DFT results

monoclinic MgPtSn2 (space group P21/m) by r2SCAN -> EFG Vzz (Mg) -1.96 ×10²¹ V/m², ηQ(Mg) 0.98, abs(CQ) for Mg 9.42 MHz, max. NQR freq. (Mg) 2.50 MHz, EFG Vzz (Sn) 6.91 ×10²¹ V/m², ηQ(Sn) 0.39
monoclinic Y2Pd2Si (space group C2/c) by r2SCAN -> shear modulus μ 31.4 GPa, modulus of elasticity in tension 85.8 GPa, Poisson coefficient 0.37, theoretical density 6.99 g/cm^3, bulk modulus of elasticity 108 GPa, universal elastic anisotropy (AU) 2.5